DFT results

With r2SCAN, we obtain for Mo₂NbV₂ (R-3m, rhombohedral) a plasma frequency of 5.27 eV, a rms Fermi velocity of 4.58 ×10⁵ m/s, a resistivity times mean free path of 8.87 ×10⁻¹⁶ Ω m², a lowest plasma frequency of 5.22 eV, a highest plasma frequency of 5.37 eV and a resistivity times mean free path along best axis of 8.75 ×10⁻¹⁶ Ω m².
Calculations on HfMg₂Zr₉ (P4/mmm, tetragonal) with r2SCAN yield a plasma frequency of 2.70 eV, a rms Fermi velocity of 2.37 ×10⁵ m/s, a resistivity times mean free path of 17.5 ×10⁻¹⁶ Ω m², a lowest plasma frequency of 2.13 eV, a highest plasma frequency of 2.95 eV and a resistivity times mean free path along best axis of 14.4 ×10⁻¹⁶ Ω m².
With r2SCAN, we obtain for Al₃CuHf₂ (Cm, monoclinic) a plasma frequency of 3.46 eV, a rms Fermi velocity of 4.77 ×10⁵ m/s, a resistivity times mean free path of 21.2 ×10⁻¹⁶ Ω m², a lowest plasma frequency of 2.63 eV, a highest plasma frequency of 4.52 eV and a resistivity times mean free path along best axis of 13.7 ×10⁻¹⁶ Ω m².
With r2SCAN, we obtain for NiRhSnTi (I-4m2, tetragonal) a plasma frequency of 1.48 eV, a rms Fermi velocity of 2.65 ×10⁵ m/s, a resistivity times mean free path of 65.7 ×10⁻¹⁶ Ω m², a lowest plasma frequency of 1.10 eV, a highest plasma frequency of 2.03 eV and a resistivity times mean free path along best axis of 39.7 ×10⁻¹⁶ Ω m².
Calculations on Cu₂GaMgS₄ (I-42m, tetragonal) with r2SCAN yield a plasma frequency of 2.30 eV, a rms Fermi velocity of 2.46 ×10⁵ m/s, a resistivity times mean free path of 25.6 ×10⁻¹⁶ Ω m², a lowest plasma frequency of 1.80 eV, a highest plasma frequency of 2.52 eV and a resistivity times mean free path along best axis of 21.9 ×10⁻¹⁶ Ω m².
With r2SCAN, we obtain for MnNiSb₄ (P2/m, monoclinic) a plasma frequency of 3.73 eV, a rms Fermi velocity of 5.47 ×10⁵ m/s, a resistivity times mean free path of 21.0 ×10⁻¹⁶ Ω m², a lowest plasma frequency of 2.72 eV, a highest plasma frequency of 4.67 eV and a resistivity times mean free path along best axis of 14.3 ×10⁻¹⁶ Ω m².
With r2SCAN, we obtain for Au₄NiZn₅ (P4/mmm, tetragonal) a plasma frequency of 7.92 eV, a rms Fermi velocity of 11.2 ×10⁵ m/s, a resistivity times mean free path of 8.98 ×10⁻¹⁶ Ω m², a lowest plasma frequency of 7.16 eV, a highest plasma frequency of 8.27 eV and a resistivity times mean free path along best axis of 8.24 ×10⁻¹⁶ Ω m².
Calculations on In₆Pd₅Rh (Cmmm, orthorhombic) with r2SCAN yield a plasma frequency of 6.49 eV, a rms Fermi velocity of 8.84 ×10⁵ m/s, a resistivity times mean free path of 10.6 ×10⁻¹⁶ Ω m², a lowest plasma frequency of 6.23 eV, a highest plasma frequency of 6.67 eV and a resistivity times mean free path along best axis of 10.1 ×10⁻¹⁶ Ω m².